Computed values

According to r2SCAN on HSE06 geometries, a vanadium dopant on a titanium site in anatase titania (charge -1, spin 1, about C2v symmetry, nucleus: Ti with 6 O at 1.93 to 2.01 Å, 3.0 Å from the atom with the most spin, mean of 2 alike) (remark: hardly checked against measurements for such a metal; in a test radical the isotropic part was over 25% off the all-electron value) has an A_iso(⁴⁷Ti) of -2.33 MHz and an A_dip(⁴⁷Ti) (A∥ = A_iso + 2A_dip) of -0.09 MHz.
At the PBEsol on HSE06 geometries level, a titanium dopant on a magnesium site adjacent to a vacancy on the oxygen sublattice (Ti(Mg)–V(O)) in periclase (magnesia) (charge 0, spin 1, about C4v symmetry, nucleus: Ti with 5 O at 2.14 to 2.27 Å, part of the defect and with the most spin) (remark: transition-metal guests' couplings missed their lab check; much of the isotropic part may be the PAW potential's error; the orbital term is left out, and may be large) shows an A_iso(⁴⁷Ti) of 18.5 MHz.
According to r2SCAN on HSE06 geometries, a titanium dopant on an aluminum site adjacent to a zinc dopant on an aluminum site (Ti(Al)–Zn(Al)) in wurtzite aluminium nitride in P6_3mc (charge -1, spin 1/2, about Cs symmetry, nucleus: Ti with 4 N at 1.90 to 2.10 Å, part of the defect and with the most spin) (remark: transition-metal guests' couplings missed their lab check; much of the isotropic part may be the PAW potential's error; the orbital term is left out, and may be large; in a test radical the isotropic part was over 25% off the all-electron value) has an A_iso(⁴⁷Ti) of 25.9 MHz.
According to DD-PBE0 on HSE06 geometries, Ti on Si's site next to interstitial C in 4H-SiC in P63mc (4H polytype, charge +1, spin 1/2, on the quasi-cubic site of Si, about Cs symmetry, nucleus: Ti with 6 C at 1.98 to 2.59 Å, part of the defect, 2.31 Å from the atom with the most spin) (remark: transition-metal guests' couplings missed their lab check; this charge is never the stable one; much of the isotropic part may be the PAW potential's error; the orbital term is left out, and may be large) has an A_iso(⁴⁷Ti) of 15.1 MHz.
According to HSE06, a fluorine dopant on an oxygen site adjacent to a titanium dopant on a hafnium site (F(O)–Ti(Hf)) in monoclinic hafnium dioxide (charge -1, spin 1, on the O site with 3 Hf at a mean 2.08 Å, about C1 symmetry, nucleus: Ti with 6 O at 2.13 to 2.34 Å and 1 F at 2.22 Å, part of the defect and with the most spin) (remark: transition-metal guests' couplings missed their lab check; much of the isotropic part may be the PAW potential's error; the orbital term is left out, and may be large) has an A_iso(⁴⁷Ti) of 42.5 MHz.
According to DD-PBE0 on HSE06 geometries, a titanium dopant on a hafnium site adjacent to a vacancy on the oxygen sublattice (Ti(Hf)–V(O)) in hafnium orthosilicate in I4_1/amd (charge -1, spin 1/2, about Cs symmetry, nucleus: Ti with 7 O at 2.11 to 2.27 Å, part of the defect and with the most spin) (remark: transition-metal guests' couplings missed their lab check; much of the isotropic part may be the PAW potential's error; the orbital term is left out, and may be large) has an A_iso(⁴⁷Ti) of 46.8 MHz.
At the HSE06 level, a lithium dopant on a gallium site adjacent to a titanium dopant on a gallium site (Li(Ga)–Ti(Ga)) in β-gallia (charge +2, spin 3/2, on the Ga site with 4 O at a mean 1.84 Å and the Ga site with 6 O at a mean 2.00 Å, about Cs symmetry, nucleus: Ti with 6 O at 1.88 to 2.13 Å, part of the defect, 3.65 Å from the atom with the most spin) (remark: transition-metal guests' couplings missed their lab check; the ground state is unsure) shows an A_iso(⁴⁷Ti) of 0.04 MHz and an A_dip(⁴⁷Ti) (A∥ = A_iso + 2A_dip) of -0.04 MHz.
At the HSE06 level, Mg on Si's site next to Ti on Si's site in beta-Si3N4 in P63/m (charge -1, spin 1/2, about C1 symmetry, nucleus: Ti with 4 N at 1.77 to 1.91 Å, part of the defect, 4.59 Å from the atom with the most spin) (remark: transition-metal guests' couplings missed their lab check) shows an A_iso(⁴⁷Ti) of 0.09 MHz and an A_dip(⁴⁷Ti) (A∥ = A_iso + 2A_dip) of -0.03 MHz.
According to r2SCAN on HSE06 geometries, a titanium dopant on a hafnium site adjacent to an yttrium dopant on a zirconium site (Ti(Hf)–Y(Zr)) in hafnium zirconate in Pc (polar orthorhombic phase, Hf and Zr in alternate (001) planes, charge 0, spin 1/2, about C1 symmetry, nucleus: Ti with 7 O at 1.93 to 2.29 Å, part of the defect, 2.03 Å from the atom with the most spin) (remark: transition-metal guests' couplings missed their lab check; a lower, rearranged state exists; much of the isotropic part may be the PAW potential's error; the orbital term is left out, and may be large; in a test radical the isotropic part was over 25% off the all-electron value) has an A_iso(⁴⁷Ti) of 6.37 MHz.
According to DD-PBE0 on HSE06 geometries, a nitrogen dopant on an oxygen site adjacent to a titanium dopant on a zirconium site (N(O)–Ti(Zr)) in m-zirconium oxide (charge 0, spin 1/2, on the O site with 3 Zr at a mean 2.09 Å, about C1 symmetry, nucleus: Ti with 6 O at 1.86 to 2.35 Å and 1 N at 1.96 Å, part of the defect, 1.96 Å from the atom with the most spin) (remark: transition-metal guests' couplings missed their lab check; this charge is never the stable one; much of the isotropic part may be the PAW potential's error; the orbital term is left out, and may be large) has an A_iso(⁴⁷Ti) of 4.11 MHz.
At the DD-PBE0 on HSE06 geometries level, a cobalt dopant on a titanium site (Co(Ti)) in antiferrodistortive strontium titanium oxide (charge -2, spin 3/2, about Ci symmetry, nucleus: Ti with 6 O at 1.82 to 2.05 Å, 3.85 Å from the atom with the most spin, mean of 2 alike) (remark: hardly checked against measurements for such a metal; some of the distortion may be the host's own) shows an A_iso(⁴⁷Ti) of -1.21 MHz and an A_dip(⁴⁷Ti) (A∥ = A_iso + 2A_dip) of -0.23 MHz.